Simulation summary

Formula & System & Theory & Electron affinity (EA) [eV] & measured \\
\hline
wurtzite gallium monoarsenide(11$\bar{2}$0) surface & film 8.0 angstroms in thickness & vdW-DF-C09 & 3.71 & GaAs (F-43m): electron affinity 4.07 eV (300 K) \\